Calculated properties

an As vacancy with added Cl near the interface of Al2O3 on cation-terminated In0.5Ga0.5As(001), 2.0 Å into the In0.5Ga0.5As from interface 1, the upper cation-terminated (001) face of In0.5Ga0.5As against Al2O3 / hybrid DFT (HSE06) (remark: one site in one model; a metastable level; this method missed its lab check) / transition level above valence band of In0.5Ga0.5As (+1/0): 0.34 eV
amorphous-phase In2O3, In atom (bonded to 5 O; 2.73 Å from the defect) at an O vacancy holding two H (charge +2; as one H on metal and a hydroxyl; the missing O was bonded to 3 In; nearest metals In at 2.2 Å, In at 2.3 Å, In at 2.4 Å, In at 3.2 Å and In at 3.2 Å) / DFT (r2SCAN) (remark: such values missed their lab check, which had only other elements; a learned potential made the glass) / quadrupole coupling C_Q of ¹¹⁵In: -142 MHz / field-gradient asymmetry η: 0.42
pre-reaction complex of the gas-phase ligand exchange Ir(CH3)F5 + Al(CH3)3 → Ir(CH3)2F4 + Al(CH3)2F, 2S + 1 = 4 / r2SCAN-D4//ωB97X-D3(BJ) (remark: not checked against measurements; strong spin-orbit coupling is left out) / enthalpy at 298 K relative to the separated reactants: -226.3 kJ/mol
Ag in Fm-3m, dissolved Ti / RPBE on r2SCAN geometries (remark: the same calculation in r2SCAN missed its lab check on differences between solutes) / equilibrium activation energy of diffusion by vacancies, from its most stable site: 1.40 eV